Calculated properties

Task: estimate the hybrid DFT (HSE06) result for the point defect O_i in cubic aluminium arsenide (with the pure elements as reservoirs) (remark: a lower state may be missing; not checked against measurements).
Answer: defect formation energy E^f for a mid-gap Fermi level -1.42 eV, preferred defect charge q with the electron chemical potential at mid-gap 0.00 e, formation energy E_f of the defect with charge 0 for a Fermi level at the top of the valence band -1.42 eV and formation energy E_f of the defect with charge -2 for a Fermi level at the top of the valence band 0.79 eV

Q: What does r2SCAN+rVV10 with HSE06 band edges give for the point defect O_Se in cadmoselite (cadmium(II) selenide) (with the pure elements as reservoirs) (remark: not checked against measurements)?
A: The defect formation energy E^f for a mid-gap Fermi level is -0.39 eV and the preferred defect charge q with the electron chemical potential at mid-gap is 0.00 e.

Task: estimate the hybrid DFT (HSE06) result for the point defect Zn_W in 2H-tungsten(IV) sulfide (with the pure elements as reservoirs) (remark: a lower state may be missing; a hybrid suits this metal reservoir poorly; not checked against measurements).
Answer: defect formation energy E^f for a mid-gap Fermi level 4.86 eV, preferred defect charge q with the electron chemical potential at mid-gap -1 e, formation energy E_f of the defect with charge -1 for a Fermi level at the top of the valence band 5.66 eV and formation energy E_f of the defect with charge -2 for a Fermi level at the top of the valence band 6.75 eV

Q: What does hybrid DFT (HSE06) give for the point defect Ru_Cd in wurtzite cadmium monosulfide (P6_3mc) (with the pure elements as reservoirs) (remark: a hybrid suits this metal reservoir poorly; not checked against measurements)?
A: The defect formation energy E^f for a mid-gap Fermi level is 2.40 eV, the preferred defect charge q with the electron chemical potential at mid-gap is 0.00 e, the formation energy E_f of the defect with charge +2 for a Fermi level at the top of the valence band is 0.67 eV, the formation energy E_f of the defect with charge +1 for a Fermi level at the top of the valence band is 1.37 eV and the formation energy E_f of the defect with charge 0 for a Fermi level at the top of the valence band is 2.40 eV.

Task: estimate the r2SCAN+rVV10 with HSE06 band edges result for interstitial Fe in GeAsSe (Pnna) (in the growth that favours it most, with chemical potentials relative to the elements of -0.28 eV for Fe) (remark: a lower state may be missing; not checked against measurements).
Answer: defect formation energy E^f for a mid-gap Fermi level 1.57 eV

Task: estimate the r2SCAN+rVV10 with HSE06 band edges result for Na on Mo's site in 3R-MoS2 (R3m) (with the pure elements as reservoirs) (remark: not checked against measurements).
Answer: defect formation energy E^f for a mid-gap Fermi level 5.14 eV and preferred defect charge q with the electron chemical potential at mid-gap -1 e

Task: estimate the hybrid DFT (HSE06) result for the point defect Al_i in h-boron nitride (with the pure elements as reservoirs) (remark: a lower state may be missing; not checked against measurements).
Answer: defect formation energy E^f for a mid-gap Fermi level 5.27 eV, preferred defect charge q with the electron chemical potential at mid-gap 1 e, formation energy E_f of the defect with charge +3 for a Fermi level at the top of the valence band -0.80 eV, formation energy E_f of the defect with charge +1 for a Fermi level at the top of the valence band 2.51 eV, formation energy E_f of the defect with charge 0 for a Fermi level at the top of the valence band 6.66 eV and formation energy E_f of the defect with charge -1 for a Fermi level at the top of the valence band 11.14 eV

Task: estimate the rev-vdW-DF2 with HSE06 band edges result for the point defect Zn_Y in cubic yttrium sesquioxide (on the 24d site with 6 O neighbours at a mean 2.28 Å, with the pure elements as reservoirs) (remark: not checked against measurements).
Answer: defect formation energy E^f for a mid-gap Fermi level 6.62 eV and preferred defect charge q with the electron chemical potential at mid-gap -1 e